First-principles data

Formula, Theory, Energy change from the start [eV]
"Si: silicon with 3 Cu added and 1 Si removed, in charge state +1, structure 4be320", PBEsol, -0.55